* Mo₂WNbSe₈ in P6̄m2, no. 187, neutral Se monovacancy (site 3 of 4), 36-atom supercell, referenced to the pure elements: MACE-MPA-0 (machine-learned potential) (remark: doubtful: it includes the strain energy of another functional's geometry) defect formation energy 2.42 eV
* AlGa₂InP₄ in Amm2, no. 38, neutral In-on-Al antisite defect, 32-atom supercell, referenced to the pure elements: r2SCAN meta-GGA defect formation energy 0.77 eV
* Ta₂O₅ in Cmmm, no. 65, neutral O monovacancy (site 3 of 3), 28-atom supercell, Ta-rich conditions: PET-OMat-S (machine-learned potential) defect formation energy 2.35 eV
* Mg₂AsBr in R3m, no. 160, neutral Mg monovacancy (3-fold site), 28-atom supercell, referenced to the pure elements: MACE-MPA-0 (machine-learned potential) defect formation energy 2.85 eV
* fcc Pd, neutral N interstitial, 27-atom supercell, referenced to the pure elements: MACE-MPA-0 (machine-learned potential) defect formation energy 1.40 eV
* PdS₂, neutral S-on-Pd antisite defect in a sheet, 24-atom supercell, S-rich conditions: vdW-DF2 (remark: doubtful: it includes the strain energy of another functional's geometry) defect formation energy 0.86 eV
* ZrHfSe₂Te₂ in P3̄m1, no. 164, neutral Se monovacancy, 24-atom supercell, referenced to the pure elements: r2SCAN+D3(BJ) defect formation energy 4.20 eV
* PtZrSi in Pnma, no. 62, neutral Si-on-Pt antisite defect, 24-atom supercell, referenced to the pure elements: r2SCAN meta-GGA defect formation energy 2.40 eV
* Fe₄HfY in F4̄3m, no. 216, neutral Fe monovacancy, 24-atom supercell, referenced to the pure elements: GGA-PBEsol defect formation energy 2.85 eV
* Na₆O₂BrCl in Fm3̄m, no. 225, neutral Na monovacancy, 40-atom supercell, referenced to the pure elements: r2SCAN meta-GGA defect formation energy 2.98 eV
* MoWSe₂Te₂ in P3m1, no. 156, neutral Se monovacancy (next to 3 W), 24-atom supercell, referenced to the pure elements: rev-vdW-DF2 defect formation energy 3.39 eV
* Mo₂S₃Se in P3m1, no. 156, neutral native S interstitial, 24-atom supercell, referenced to the pure elements: DFT-LDA (remark: doubtful: it includes the strain energy of another functional's geometry) defect formation energy 2.30 eV
* InSc₄N₅ in R3̄m, no. 166, neutral N monovacancy (site 1 of 3), 30-atom supercell, referenced to the pure elements: DFT-LDA (remark: doubtful: it includes the strain energy of another functional's geometry) defect formation energy 3.94 eV
* NiCo₂Fe₃ in P4/mmm, no. 123, neutral Co-on-Ni antisite defect, 24-atom supercell, referenced to the pure elements: DFT-LDA defect formation energy -0.17 eV
* BiSbSeTe₂, neutral Bi monovacancy in a sheet, 35-atom supercell, referenced to the pure elements: SCAN (remark: doubtful: it includes the strain energy of another functional's geometry) defect formation energy 2.74 eV
* ZrHf₃O₈ in Amm2, no. 38, neutral O monovacancy (site 5 of 6), 24-atom supercell, referenced to the pure elements: optB88-vdW (remark: doubtful: it includes the strain energy of another functional's geometry) defect formation energy 6.70 eV